Simulation summary

| crystal | space group | system | method | remark | result | observed |
|---|---|---|---|---|---|---|
| Rb2O6BrCl | Cm | - | DFT-PBEsol | - | ρ_calc 3.630 g/cm3; avg. NN distance rNN 1.873 Å; unit-cell parameter a 6.477 Å; cell length b 6.081 Å; unit-cell parameter c 8.914 Å; angle β between the conventional lattice vectors a and c 95.11 degrees | - |
| Fe | Fm3̄m | -0.8% (001) biaxial strain | DFT-PBEsol | doubtful | ρ_calc 9.495 g/cm3; avg. NN distance rNN 2.387 Å; distance from iron to the closest atom in its first coordination shell 2.387 Å; longest Fe bond length in the first coordination shell 2.406 Å; lattice strain Δd/d0 of the (001) planes 0.805 % | unstrained Fe (bc cubic, Im-3m): density 7.86 g/cm³ (293 K) |
| AlB₂P₃ | Amm2 | - | PBE+D3(BJ) | - | ρ_calc 2.214 g/cm3; avg. NN distance rNN 1.966 Å; unit-cell parameter a 6.798 Å; cell length b 3.411 Å; unit-cell parameter c 18.31 Å; first-shell ⟨d⟩ at the P site 1.985 Å | - |
| Ta₃WC₄ | P2/m | - | DFT-r2SCAN | - | ρ_calc 14.68 g/cm3; avg. NN distance rNN 2.218 Å | - |
| ordered Al₀.₂₅In₀.₇₅N | Pm3̄m | - | DFT-PBEsol | - | ρ_calc 7.587 g/cm3; avg. NN distance rNN 2.270 Å; unit-cell parameter a 4.540 Å; average of the 6 shortest interatomic distances from the In site 2.270 Å | - |
| Y₂NiO₄ | I4/mmm | - | DFT-PBEsol | - | ρ_calc 5.989 g/cm3; avg. NN distance rNN 2.075 Å; unit-cell parameter a 3.783 Å; unit-cell parameter c 11.64 Å; average of the 4 shortest interatomic distances from the Ni site 1.891 Å | - |
| TiO₂ | P3₂21 | - | DFT-PBE | - | ρ_calc 2.200 g/cm3; avg. NN distance rNN 1.819 Å; unit-cell parameter a 5.749 Å; unit-cell parameter c 6.317 Å; average of the 4 shortest interatomic distances from the Ti site 1.819 Å | TiO2 (rutile, P42/mnm): density 4.25 g/cm³ |
| Ti₄WC₅ | R3̄m | - | DFT-PBE | - | ρ_calc 7.077 g/cm3; avg. NN distance rNN 2.163 Å; unit-cell parameter a 3.063 Å; unit-cell parameter c 37.72 Å; average of the 6 shortest interatomic distances from the Ti site 2.169 Å | - |
| TaSSe | R3m | - | r²SCAN+D3(BJ) | - | ρ_calc 7.815 g/cm3; avg. NN distance rNN 2.508 Å; unit-cell parameter a 3.385 Å; unit-cell parameter c 18.75 Å; average of the 6 shortest interatomic distances from the Ta site 2.530 Å | - |
| ordered Cd₀.₅Hg₀.₅Te | P4̄m2 | - | DFT-PBEsol | - | ρ_calc 6.827 g/cm3; avg. NN distance rNN 2.818 Å; unit-cell parameter a 4.610 Å; unit-cell parameter c 6.503 Å; average of the 4 shortest interatomic distances from the Te site 2.821 Å | - |
| PbCdTe₂ | P4̄m2 | - | DFT-PBEsol | - | ρ_calc 5.947 g/cm3; avg. NN distance rNN 2.903 Å; unit-cell parameter a 4.752 Å; unit-cell parameter c 7.108 Å; average of the 4 shortest interatomic distances from the Pb site 3.113 Å | - |
| w-BN | P6₃mc | - | DFT-PBEsol | - | ρ_calc 3.501 g/cm3; avg. NN distance rNN 1.560 Å; unit-cell parameter a 2.542 Å; unit-cell parameter c 4.205 Å; average of the 4 shortest interatomic distances from the N site 1.564 Å | density 3.48 g/cm³ (wurtzite, 300 K), a = 2.55 Å (wurtzite, 300 K) |
| Lu₂Ru₃Fe₃Si₄ | P2/m | - | DFT-PBEsol | - | ρ_calc 8.981 g/cm3; avg. NN distance rNN 2.442 Å; unit-cell parameter a 5.096 Å; cell length b 7.266 Å; unit-cell parameter c 5.242 Å; angle β between the conventional lattice vectors a and c 117.3 degrees | - |
| calcite-type FeCO₃ | - | opposite spins on successive (0001) layers | DFT-PBEsol | - | ρ_calc 4.096 g/cm3; avg. NN distance rNN 1.458 Å | FeCO3 (siderite, R-3c): density 3.96 g/cm³ (specific gravity) |
| MoGeO₄ | Cmmm | - | DFT (LDA) | - | ρ_calc 6.447 g/cm3; avg. NN distance rNN 1.888 Å; unit-cell parameter a 6.437 Å; cell length b 6.644 Å; unit-cell parameter c 2.801 Å; average of the 6 shortest interatomic distances from the Mo site 1.998 Å | - |
| In₃GaAlN₅ | Cm | - | DFT-PBE | - | ρ_calc 6.089 g/cm3; avg. NN distance rNN 2.005 Å; unit-cell parameter a 11.34 Å; cell length b 3.390 Å; unit-cell parameter c 8.345 Å; angle β between the conventional lattice vectors a and c 119.6 degrees | - |